Simulation summary

[r2SCAN+rVV10] HF adsorbed on α-cristobalite SiO2(101) with 4.9 single silanols per nm², coverage 0.61 per nm², intact: smallest H-acceptor separation among adsorbate-donated F-H···O hydrogen bonds = 1.53 angstrom, largest adsorption-induced change in F-H bond length = 0.052 angstrom